Q: What does PBE0-D3(BJ)//ωB97X-D3(BJ) give for the gas-phase ligand-exchange reaction In(CH3)3 + GeH4 → InH(CH3)2 + GeH3CH3 (remark: not checked against measurements)?
A: The molar reaction enthalpy Δ_rH at T = 298 K is -8.9 kJ mol⁻¹.

Q: What does PBE0-D3(BJ)//ωB97X-D3(BJ) give for the gas-phase abstraction Zr(N(CH3)2)4 + H → Zr(CH3NCH2)(N(CH3)2)3 + H2 (remark: the same calculation in ωB97M-V missed its lab check on transition metals' reaction enthalpies)?
A: The molar reaction enthalpy Δ_rH at T = 298 K is -60.6 kJ mol⁻¹.

Task: estimate the PBE0-D3(BJ)//ωB97X-D3(BJ) result for the gas-phase ligand exchange Ta((CH3)3CN)(N(CH3)2)3 + BH3 → TaH((CH3)3CN)(N(CH3)2)2 + BH2N(CH3)2 (remark: not checked against measurements).
Answer: molar reaction enthalpy Δ_rH at T = 298 K -80.1 kJ mol⁻¹

Task: estimate the PW6B95-D3(BJ)//ωB97X-D3(BJ) result for the gas-phase abstraction Pt(CH3)3Cp + O → Pt(CH2)(CH3)2Cp + OH (remark: the same calculation in ωB97M-V missed its lab check on transition metals' reaction enthalpies).
Answer: molar reaction enthalpy Δ_rH at T = 298 K -12.1 kJ mol⁻¹

Task: estimate the ωB97M-V//ωB97X-D3(BJ) result for the gas-phase ligand-exchange reaction InHCl2 + BH3 → InH2Cl + BH2Cl (remark: not checked against measurements).
Answer: molar reaction enthalpy Δ_rH at T = 298 K 6.8 kJ mol⁻¹, molar Gibbs energy change on reaction at 100 °C and a pressure of 1 bar 2.9 kJ mol⁻¹, molar Gibbs energy change on reaction at 200 °C and a pressure of 1 bar 1.8 kJ mol⁻¹, molar Gibbs energy change on reaction at 300 °C and a pressure of 1 bar 0.7 kJ mol⁻¹ and molar Gibbs energy change on reaction at 400 °C and a pressure of 1 bar -0.5 kJ mol⁻¹

Q: What does ωB97M-V//ωB97X-D3(BJ) give for the gas-phase reaction Mo(MeCp)(CO)(NO) + C6H5OH → MoH(OC6H5)(MeCp)(CO)(NO) (second reactant: a molecular model of a phenolic hydroxyl; surface modeled: an oxidised carbon mask, or a resist) (remark: not checked against measurements; the path may end in a higher isomer of the product)?
A: The molar reaction enthalpy Δ_rH at T = 298 K is -108.4 kJ mol⁻¹, the molar Gibbs energy change on reaction at 100 °C and a pressure of 1 bar is -37.5 kJ mol⁻¹, the molar Gibbs energy change on reaction at 200 °C and a pressure of 1 bar is -17.2 kJ mol⁻¹, the molar Gibbs energy change on reaction at 300 °C and a pressure of 1 bar is 3.0 kJ mol⁻¹ and the molar Gibbs energy change on reaction at 400 °C and a pressure of 1 bar is 23.3 kJ mol⁻¹.

Task: estimate the ωB97M-V//ωB97X-D3(BJ) result for the protolysis reaction Ga(C2H5)3(g) + CH3C(O)OH(g) → Ga(CH3C(O)O)(C2H5)2(g) + C2H6(g).
Answer: molar reaction enthalpy Δ_rH at T = 298 K -169.5 kJ mol⁻¹, molar Gibbs energy change on reaction at 100 °C and a pressure of 1 bar -155.9 kJ mol⁻¹, molar Gibbs energy change on reaction at 200 °C and a pressure of 1 bar -152.5 kJ mol⁻¹, molar Gibbs energy change on reaction at 300 °C and a pressure of 1 bar -149.0 kJ mol⁻¹ and molar Gibbs energy change on reaction at 400 °C and a pressure of 1 bar -145.5 kJ mol⁻¹

Q: What does ωB97M-V//ωB97X-D3(BJ) give for the homogeneous gas-phase protolytic reaction between BBr2NH2 and NH3 producing BBr(NH2)2 and HBr?
A: The molar reaction enthalpy Δ_rH at T = 298 K is -29.3 kJ mol⁻¹, the molar Gibbs energy change on reaction at 100 °C and a pressure of 1 bar is -27.8 kJ mol⁻¹, the molar Gibbs energy change on reaction at 200 °C and a pressure of 1 bar is -27.7 kJ mol⁻¹, the molar Gibbs energy change on reaction at 300 °C and a pressure of 1 bar is -27.7 kJ mol⁻¹ and the molar Gibbs energy change on reaction at 400 °C and a pressure of 1 bar is -27.9 kJ mol⁻¹.

Q: What does CCSD(T)//ωB97X-D3(BJ) give for the gas-phase ligand exchange WHCl5 + AlH3 → WH2Cl4 + AlH2Cl (remark: not checked against measurements)?
A: The molar reaction enthalpy Δ_rH at T = 298 K is -138.3 kJ mol⁻¹.

Q: What does ωB97M-V//ωB97X-D3(BJ) give for the gas-phase ligand exchange GaH(C2H5)2 + AlH3 → GaH2(C2H5) + AlH2(C2H5) (remark: not checked against measurements)?
A: The molar reaction enthalpy Δ_rH at T = 298 K is -9.3 kJ mol⁻¹, the molar Gibbs energy change on reaction at 100 °C and a pressure of 1 bar is -20.1 kJ mol⁻¹, the molar Gibbs energy change on reaction at 200 °C and a pressure of 1 bar is -23.5 kJ mol⁻¹, the molar Gibbs energy change on reaction at 300 °C and a pressure of 1 bar is -27.0 kJ mol⁻¹ and the molar Gibbs energy change on reaction at 400 °C and a pressure of 1 bar is -30.6 kJ mol⁻¹.

Task: estimate the r2SCAN-D4//ωB97X-D3(BJ) result for the gas-phase protolysis Ta((CH3)3CN)(N(CH3)2)3 + (CH3)3CNH2 → Ta((CH3)3CNH)((CH3)3CN)(N(CH3)2)2 + HN(CH3)2 (remark: the same calculation in ωB97M-V missed its lab check on transition metals' reaction enthalpies).
Answer: molar reaction enthalpy Δ_rH at T = 298 K 0.2 kJ mol⁻¹

Q: What does PBE0-D3(BJ)//ωB97X-D3(BJ) give for the gas-phase protolysis Cu(hfac)(vtms) + H2O2 → Cu(vtms)(OOH) + Hhfac (Hhfac: hexafluoroacetylacetone (enol), hfac: hexafluoroacetylacetonate, vtms: vinyltrimethylsilane, SiC5H12) (remark: the same calculation in ωB97M-V missed its lab check on transition metals' reaction enthalpies)?
A: The molar reaction enthalpy Δ_rH at T = 298 K is 121.6 kJ mol⁻¹.

Q: What does r2SCAN-D4//ωB97X-D3(BJ) give for the bimolecular oxidative-addition reaction between Mo(C6H6)(CO)2(g) and H2O(g) producing MoH(C6H6)(OH)(CO)2(g) (remark: the same calculation in ωB97M-V missed its lab check on transition metals' reaction enthalpies; the path may end in a higher isomer of the product)?
A: The molar reaction enthalpy Δ_rH at T = 298 K is -58.9 kJ mol⁻¹.

Q: What does r2SCAN-D4//ωB97X-D3(BJ) give for the SiH(CH3)2(N(CH3)2) + SiH3CH3 product channel of the gas-phase SiH(CH3)3 + SiH3N(CH3)2 reaction (remark: not checked against measurements)?
A: The molar reaction enthalpy Δ_rH at T = 298 K is -6.2 kJ mol⁻¹.

Task: estimate the CCSD(T)//ωB97X-D3(BJ) result for the gas-phase protolysis NbCl5 + CH3SH → Nb(CH3S)Cl4 + HCl (remark: the same calculation in ωB97M-V missed its lab check on transition metals' reaction enthalpies).
Answer: molar reaction enthalpy Δ_rH at T = 298 K 2.9 kJ mol⁻¹

Q: What does PW6B95-D3(BJ)//ωB97X-D3(BJ) give for the gas-phase reaction Al(CH3CH(CH3)O)(CH3)2 + CF3 → Al(CH3CH(CH2)O)(CH3)2 + CHF3, an abstraction?
A: The molar reaction enthalpy Δ_rH at T = 298 K is -10.3 kJ mol⁻¹.